DFT results

Q: What does r2SCAN meta-GGA give for a neutral Al-on-Mn antisite in MnAl2O4 spinel (Fd-3m) (28-atom cell)?
A: The average nearest-neighbor outward relaxation at the defect site is -0.174 Å and the max. displacement of host atoms is 0.179 Å.

Q: What does GGA-PBEsol give for the (11-20) surface of HgZnSSe (P3m1) (8.0 Å film)?
A: The mean distance to the closest neighbouring atom is 2.382 Å, the slab thickness between the outermost nuclei is 6.975 Å and the shortest nearest-neighbor distance is 2.267 Å.